## M-phase (P21/c) Hf0.5Zr0.5O2 (-111) film with 6 layers of metal ions and vacuum on both sides, alternating Hf and Zr planes, bare slab, 1 Be replacing Hf plus 1 O vacancy per 44 Å² in-plane cell, dopants in the topmost cation layer
one-shot HSE06 on r2SCAN+rVV10 orbitals and geometries results
remark: not checked against measurements
doping energy per Be atom, wurtzite BeO source and m-HfO2 sink: 1.000 eV per Be